First-principles data

Crystal & Space group & System & Theory & Remark & Specific surface energy [J m⁻²] \\
\hline
intermetallic Hf5Mn4Ru & #123 & (110) surface plane, 4.4 Å thick & MACE-MPA-0 (machine-learned potential) & - & 1.85 \\
CsS2SeTi & #2 & (100) surface plane, 21.5 Å thick & r²SCAN+D3(BJ)-ATM+SOC & doubtful: it includes the strain energy of another functional's geometry & 0.35 \\
titanium tantalum niobium carbide Ti2TaNbC4 & #99 & (110) surface plane, 8.8 Å thick & DFT-HSE06 & doubtful: it includes the strain energy of another functional's geometry & 1.66 \\
yttrium ruthenium fluoride Y2RuF2 & #139 & (100) surface plane, 5.2 Å thick & vdW-DF-C09 & doubtful: it includes the strain energy of another functional's geometry & 1.72 \\